formula, space group, functional, computed energy gap [eV]
Pb5Se5S, C2/m, HSE, 0.00
monoclinic TaCo2Te3, P21/m, SOGGA, 0.00